According to LAK, K₃NaTa₂Nb₂O₁₂ (space group P4̄m2) (remark: doubtful: it includes the strain energy of another functional's geometry) has a mixing energy relative to K₂TaNbO₆ and Na₂TaNbO₆ in the Fm3̄m structure of -1.713 meV per atom.